Simulation summary

Crystal & Space group & Case & Theory & Remark & Result \\
\hline
isolated slab with 8 metal-atom layers built from bulk P42/nmc HfO$_2$ in the (001) orientation & - & orientation given in the axes of a 3.6 × 3.6 × 5.2 Å cell, both faces clean & HSE06 on r2SCAN+rVV10 geometries & this method missed its lab check; the k-mesh can miss a band edge & mean bulk-based ionization potential (IP) of the top and bottom surfaces 9.09 eV \\
the reactant complex of the gas-phase addition MoO2(acac)2 + HCl → MoO(acac)2(OH)Cl & - & singlet; acac: acetylacetonate & PW6B95-D3(BJ)//ωB97X-D3(BJ) & not checked against measurements & relative enthalpy ΔH at 298 K (isolated reactants taken as zero) -30.0 kJ/mol \\
gaseous Cr(CO)5 & - & name: pentacarbonylchromium & PBE0-D3(BJ)//ωB97X-D3(BJ) & not checked against measurements & adiabatic EA 2.22 eV; vertical detachment energy of the anion 2.47 eV \\
low-density a-InGaZnO$_4$ (ρ = 5.53 g/cm³) & - & O atom (bonded to 2 Ga and 1 Zn; 2.67 Å from the defect) at an O vacancy (charge +2; the missing O was bonded to 2 In and 1 Zn; nearest metals Zn at 2.8 Å, In at 2.9 Å, Zn at 3.2 Å, In at 3.3 Å and Ga at 3.6 Å) & LAK on r2SCAN geometries & such values missed their lab check; a learned potential made the glass & ¹⁷O quadrupolar coupling constant C_Q 4.62 MHz \\
h-BN & P6$_3$/mmc, No. 194 & V$_{\mathrm{N}}$, at the measured lattice, charge +1, atom: B with 2 N at 1.41 to 1.42 Å, 1.5 Å from the defect & r2SCAN ΔSCF & such values missed their lab check, which had only other elements & ΔBE(B 1s) vs. defect-free bulk 1.52 eV; B 1s BE shift due to initial-state effects, relative to the perfect lattice 2.45 eV; core-hole screening component of the boron 1s XPS chemical shift vs. the defect-free crystal -0.93 eV \\
4H-SiC & - & H$_{\mathrm{i}}$, 4H polytype, charge 0, spin 1/2, about C3v symmetry, nucleus: H with 3 Si at 1.94 Å and 3 C at 2.09 to 2.10 Å, part of the defect and with the most spin & r2SCAN on HSE06 geometries & this charge is never the stable one & A$_{iso}$(¹H) 1058 MHz; axial component b of the ¹H hyperfine tensor (with A∥ = a + 2b) 0.15 MHz; local spin population from Voronoi analysis 0.466 electrons \\
wurtzite Al0.67Sc0.33N with Ga on 50% of the cation sites & - & stress-free, one quasi-random Ga24Sc16Al8N48 cell, single domain & r2SCAN+rVV10 & this method missed its lab check & piezoelectric charge constant d33 14.2 pm/V; piezoelectric charge constant d31 -5.5 pm/V; piezoelectric charge constant d15 -3.2 pm/V; film piezoelectric modulus d33,f under substrate clamping, along c 8.14 pm/V \\
surface reaction MoOCl$_3$(a) → MoCl$_3$(a) + O(a) on the Si termination of hexagonal MoSi$_2$(10$\bar{1}$1) & - & - & optB88-vdW//rev-vdW-DF2 & this method puts whole depositions too far uphill; the surface itself rearranges & energy change of the surface reaction, each species adsorbed on its own -0.14 eV \\
non-crystalline Si$_3$N$_4$ with 4.3 surface NH$_2$ and 4.3 surface NH per square nanometer & - & reaction [C6H3N3]H* + RuO4 → [C6H3N3]ORuO2(OH)* at a full inhibitor layer of benzotriazole (bound by benzotriazole + NH2* → C6H4N3* + NH3; 3.4 per nm²), A = 1.16 nm², P = 10 Pa & transition-state theory on optB88-vdW//r2SCAN+rVV10 & not checked against measurements; its edge-sharing tetrahedra may be unusually reactive; one patch of a glass that a learned potential made; the slab has a lower form; with estimated vibrations & common logarithm of the net per-site reaction rate in s⁻¹ at 150 °C, competition from other reactions ignored -2.1; common logarithm of the net per-site reaction rate in s⁻¹ at 250 °C, competition from other reactions ignored -1.7; common logarithm of the net per-site reaction rate in s⁻¹ at 350 °C, competition from other reactions ignored -1.8 \\
an isolated pair of neutral Li and Ar atoms & - & lowest electronic state found, spin-unrestricted & scalar-relativistic CCSD(T) & unlike r2SCAN's & net number of unpaired electrons at 0.05 Å 1; net number of unpaired electrons at 0.07 Å 1; net number of unpaired electrons at 0.125 Å 1 \\
free pair of neutral helium and cobalt atoms & - & lowest state found, E(AB) − E(A) − E(B) & scalar-relativistic r2SCAN & not checked against measurements & pair interaction energy at an interatomic distance of 0.25 Å 759.1 eV; pair interaction energy at an interatomic distance of 0.3 Å 491.4 eV; pair interaction energy at an interatomic distance of 0.35 Å 329.3 eV; pair interaction energy at an interatomic distance of 0.4 Å 227.9 eV \\
the Σ13 (31-40)[0001] symmetric tilt grain boundary in hcp Re & - & - & PBEsol with spin–orbit coupling + Landauer transport & the same calculation in r2SCAN missed its lab check & specific resistance 1.85 fΩ m²; mean electron reflectivity 63.9 %; specific Landauer conductance (per unit area) 0.3447 ×10¹⁵ S/m² \\
W(110) with 3.5×10¹⁴ Cl/cm² on its terrace & - & etch step *WCl4 + *Cl → WCl5(g) (the W is an adatom, and takes Cl from the terrace), surface unit cell of 1.13 nm² & rev-vdW-DF2//r2SCAN+rVV10 & not checked against measurements; the open-shell product is less sure & overall barrier height with desorption, max(E$_j$ − E$_i$) for state j after state i 6.41 eV \\
amorphous SiO$_2$ with 4.1 OH/nm² & - & reaction O-H* + RuO4 → O-RuO3(OH)* at a full inhibitor layer of trimethoxy(phenyl)silane (bound by SiPh(OMe)3 + H* → SiC8H11O2* + CH4O; 2.1 per nm²), 1.45 nm² surface unit cell & HSE06-D3(BJ)//r2SCAN+rVV10 & not checked against measurements; one patch of a glass that a learned potential made; the slab has a lower form & apparent barrier (transition state vs. separated reactants) 1.11 eV; barrier height measured from the adsorbed state 1.65 eV; inhibitor-induced shift in transition-state energy (inhibited minus uninhibited surface, each at its best site) 0.30 eV \\
O-terminated TiN(111) with 1 ML O on the sites of the next N layer and H on 1/3 of the O atoms & - & tricarbonyl(1,3-cyclohexadiene)ruthenium adsorbed, A = 0.93 nm², P = 10 Pa & transition-state theory on r2SCAN+rVV10 & not checked against measurements & log10 of the equilibrium fractional coverage by the intact molecule at 250 °C, ignoring reactions -6.5 \\
half-Heusler MgPtSb & F-43m & - & TASK & not checked against measurements & Sharvin conductance per unit area through the (001) plane 0.646 ×10¹⁵ S/m²; Sharvin conductance per unit area through the (110) plane 0.635 ×10¹⁵ S/m²; Sharvin conductance per unit area through the (111) plane 0.664 ×10¹⁵ S/m²; direction-averaged specific Sharvin conductance 0.648 ×10¹⁵ S/m² \\
complex formed between Al(CH$_3$)$_3$ and Si(OH)(OSiH$_3$)$_3$ in the gas phase before they react to yield Al(CH$_3$)$_2$(OH) and Si(CH$_3$)(OSiH$_3$)$_3$ & - & singlet; second reactant: a molecular model of a lone silanol; surface modeled: silica & ωB97M-V//ωB97X-D3(BJ) & not checked against measurements & relative enthalpy ΔH at 298 K (isolated reactants taken as zero) -75.4 kJ/mol \\
O adatom on freestanding monolayer MoS$_2$ & - & adsorbate surface density 0.72 × 10¹⁸ m⁻² & HSE06-D3//r2SCAN+rVV10 & not checked against measurements & adsorption energy, defined as E(adsorbate/surface) − E(surface) − E(free adsorbate) -3.21 eV; adsorption energy relative to ½ O$_2$ -0.50 eV \\
a-GaZnO (Ga:Zn = 1:1) & - & O vacancy (charge +1; the missing O was bonded to 1 Ga and 2 Zn; nearest metals Zn at 1.7 Å, Ga at 1.9 Å, Zn at 2.1 Å, Ga at 3.1 Å and Ga at 3.4 Å) & DFT-r2SCAN & not checked against measurements; a learned potential made the glass; this form is never the stable one in HSE06 & root-mean-square width of the entire electron spin resonance spectrum arising from indium, gallium and hydrogen hyperfine interactions 42.7 mT; RMS field spread σ$_B$ of the whole In, Ga and H EPR hyperfine pattern about its center of gravity (largest single-nucleus contribution excluded) 2.8 mT; PR_spin (fraction of cell, ≈160 atoms) 0.048 \\
gaseous CH2ClI & - & name: chloroiodomethane & ωB97M-V//ωB97X-D3(BJ) & - & I 5p weight in the excess-electron MO of the fragmented anion 99 %; RMS radius of the excess-electron orbital in the fragmented anion 1.6 Å \\
ScAgSn & P$\bar{6}$2m, No. 189 & r2SCAN-relaxed structure & DFT-r2SCAN & - & average Fermi velocity 3.43 ×10⁵ m/s \\
reaction of H$_2$O with Si(SiH$_3$)$_4$ in water to give Si(OH)(SiH$_3$)$_3$ and SiH$_4$ & - & un-ionized molecules at 1 M in pure water, without explicit solvation & ωB97M-V/SMD//B3LYP-D4 & checked against only a few measurements & ΔG$_{rxn}$ at 25 °C -47.2 kJ/mol; reaction electronic energy -28.8 kJ/mol \\
one Ru atom on free-standing graphene with a single C vacancy, at 6% biaxial tension & - & - & rev-vdW-DF2 on r2SCAN+rVV10 geometries & not checked against measurements; assumes that the spin changes freely; leaving the opening costs more & barrier to cross the sheet from its landing position 1.64 eV \\
one Y atom on free-standing monolayer 1H-MoS2 with one Mo vacancy & - & - & r2SCAN+rVV10 & this method missed its lab check & binding energy at the global-minimum site with respect to the free atom, positive if bound 10.91 eV; transition-state energy relative to the isolated atom, for passage through the sheet -7.43 eV; adsorption energy at the most stable site relative to bulk Y, negative if more stable than the bulk -6.57 eV; energy relative to bulk Y at the transition state for passing through -3.10 eV; energy of the most strongly bound site measured from the adatom state on the pristine sheet -8.27 eV; transition-state energy of through-layer migration, adatom on the pristine layer as reference -4.79 eV \\